First-principles data

We ran r²SCAN on thortveitite (scandium disilicate) and found that its bulk modulus K is 173 GPa. We ran r2SCAN+U on CaLaCrMoO$_{6}$ (space group Pc) and found that its bulk modulus K is 186 GPa. When MgHPO$_{3}$·6H$_{2}$O (space group R3) is calculated with r2SCAN+rVV10, the bulk modulus K is 40 GPa. We ran r²SCAN on Ba6Ni25S27 (space group Pm-3m) and found that its bulk modulus K is 67 GPa. When Sc$_{2}$Co$_{2}$Ga$_{3}$ (space group C2/m) is calculated with r²SCAN, the bulk modulus K is 112 GPa. We ran r²SCAN on HfFe$_{3}$Ge$_{2}$ (space group P6$_{3}$/mmc) and found that its bulk modulus K is 138 GPa. When YRhPdGe$_{2}$ (space group P4/nmm) is calculated with r²SCAN, the bulk modulus K is 139 GPa. We ran r²SCAN on Cu$_{5}$Al (space group P$\bar{6}$2m) and found that its bulk modulus K is 155 GPa. We ran r²SCAN on CuAsTe (space group Pnma) and found that its bulk modulus K is 60 GPa. We ran r²SCAN on RbNa$_{2}$Cu$_{3}$As$_{2}$ (space group R$\bar{3}$m) and found that its bulk modulus K is 29 GPa. When Ba$_{2}$YInS$_{5}$ (space group Cmc2$_{1}$) is calculated with r2SCAN+rVV10, the bulk modulus K is 44 GPa. When La3Pt2AuIn3 (space group P-62m) is calculated with r²SCAN, the bulk modulus K is 88 GPa. When SnPTe$_{3}$ (space group Pc) is calculated with r2SCAN+rVV10, the bulk modulus K is 21 GPa. We ran r²SCAN on Sr$_{2}$MnS$_{2}$F$_{2}$ (space group P$\bar{4}$m2) and found that its bulk modulus K is 62 GPa. We ran r²SCAN on UPdIn (space group P$\bar{6}$2m) and found that its bulk modulus K is 92 GPa. When Ba$_{2}$Pd$_{6}$AgB (space group R$\bar{3}$m) is calculated with r²SCAN, the bulk modulus K is 82 GPa. When La$_{4}$InGe$_{2}$ (space group I$\bar{4}$2d) is calculated with r²SCAN, the bulk modulus K is 47 GPa. When C5H13ClN2O2 (space group P21) is calculated with r2SCAN+rVV10, the bulk modulus K is 23 GPa. When Hf$_{4}$CN (space group Imma) is calculated with r²SCAN, the bulk modulus K is 163 GPa. We ran r2SCAN+U+rVV10 on V$_{2}$O$_{3}$(OH)$_{2}$ (space group C2/m) and found that its bulk modulus K is 87 GPa. When TiNb15 (space group Pm-3m) is calculated with r²SCAN, the bulk modulus K is 168 GPa. When Ag4AlSn (space group P4/mmm) is calculated with r²SCAN, the bulk modulus K is 89 GPa. When TaNbGe2As2 (space group P4mm) is calculated with r²SCAN, the bulk modulus K is 153 GPa. We ran r2SCAN+U+rVV10 on FeC$_{4}$O$_{4}$·2H$_{2}$O (space group R$\bar{3}$) and found that its bulk modulus K is 38 GPa. We ran r²SCAN on MnCoGe (space group P-62m) and found that its bulk modulus K is 144 GPa. When ScPd$_{7}$Si$_{2}$ (space group I4/mmm) is calculated with r²SCAN, the bulk modulus K is 170 GPa. We ran r²SCAN on CaIr$_{2}$Ga$_{2}$ (space group P4/nmm) and found that its bulk modulus K is 133 GPa. When Sc$_{2}$Mg$_{2}$Cu$_{2}$AuZn (space group P$\bar{4}$m2) is calculated with r²SCAN, the bulk modulus K is 88 GPa. We ran r2SCAN+rVV10 on Sr5BiAs2 (space group I4/mcm) and found that its bulk modulus K is 34 GPa. We ran r²SCAN on LaYNi$_{4}$In$_{2}$ (space group Pmm2) and found that its bulk modulus K is 90 GPa. When Mg$_{2}$CdS$_{3}$ (space group Fdd2) is calculated with r²SCAN, the bulk modulus K is 60 GPa. When Ca$_{2}$ZnGa$_{3}$Al$_{4}$ (space group P$\bar{4}$m2) is calculated with r²SCAN, the bulk modulus K is 65 GPa.